{"formula": "TiSi2", "sg": "Cmcm", "case": "0.2 at.% excess Ti", "xc": "r2SCAN + transition-state theory with r2SCAN vibrations", "remark": "this method missed its lab check on diffusion in compounds; leaves out a mechanism that could be faster; a lower path may exist", "activation energy for net-transport (non-tracer) diffusion of Ti along the c axis at 300 °C [eV]": 5.06, "base-10 logarithm of the net-transport diffusion coefficient of titanium along [001], as distinct from its tracer value, in cm²/s at 100 °C": -65.4, "base-10 logarithm of the net-transport diffusion coefficient of titanium along [001], as distinct from its tracer value, in cm²/s at 300 °C": -41.7, "base-10 logarithm of the net-transport diffusion coefficient of titanium along [001], as distinct from its tracer value, in cm²/s at 400 °C": -35.1, "pre-exponential factor of the net-transport (non-tracer) diffusion coefficient of Ti along the c axis [cm²/s]": 600, "activation volume for net-transport (non-tracer) diffusion of Ti along the c axis [atomic volumes]": 1.96}
{"formula": "Ti5Si3 (pentatitanium trisilicide)", "sg": "P6_3/mcm, No. 193", "case": "stoichiometric crystal", "xc": "PBEsol + transition-state theory with r2SCAN vibrations", "remark": "the same calculation in r2SCAN missed its lab check on diffusion in compounds; a lower path may exist", "activation energy for net-transport (non-tracer) diffusion of Ti along the c axis at 300 °C [eV]": 3.07, "base-10 logarithm of the net-transport diffusion coefficient of titanium along [001], as distinct from its tracer value, in cm²/s at 100 °C": -41.6, "base-10 logarithm of the net-transport diffusion coefficient of titanium along [001], as distinct from its tracer value, in cm²/s at 300 °C": -27.1, "base-10 logarithm of the net-transport diffusion coefficient of titanium along [001], as distinct from its tracer value, in cm²/s at 400 °C": -23.1}
{"formula": "TiSi (titanium monosilicide)", "sg": "Pnma, No. 62", "case": "0.2 at.% excess Si", "xc": "PBEsol + transition-state theory with r2SCAN vibrations", "remark": "the same calculation in r2SCAN missed its lab check on diffusion in compounds; leaves out a mechanism that could be faster; a lower path may exist", "E_a of the net-transport (non-tracer) diffusivity of Ti along b at 300 °C [eV]": 2.97, "log10 D_Ti (cm²/s) at 100 °C, ∥ b, net transport, not tracer": -45.2, "log10 D_Ti (cm²/s) at 300 °C, ∥ b, net transport, not tracer": -31.2, "log10 D_Ti (cm²/s) at 400 °C, ∥ b, net transport, not tracer": -27.4}